Computed values

polar orthorhombic (Pca21) Hf₀.₅Zr₀.₅O₂ with Ti on 3.12% of the cation sites (zero external stress, one Zr₁₆Hf₁₅TiO₆₄ SQS supercell, one domain, index 1 for the long axis and 3 for the polar axis, pointing along P relative to fluorite) was studied in hybrid DFT (HSE06) (remark: not checked against measurements), where its piezoelectric constant e33 equals -1.55 C/m², its piezoelectric constant e31 equals -2.44 C/m², its piezoelectric constant e32 equals -1.85 C/m², its piezoelectric constant e15 equals -0.44 C/m² and its piezoelectric constant e24 equals 0.55 C/m².